Calculated properties

| formula | case | method | remark | adsorption energy (negative if bound) [eV] |
|---|---|---|---|---|
| CF4/H/Si0.5Ge0.5(100)-(2×1) with 1 ML H, i.e. one H per surface dimer atom | coverage 0.82 per nm², intact | ωB97M-V//r2SCAN+rVV10 | not checked against measurements; one random arrangement of the alloy | -0.21 |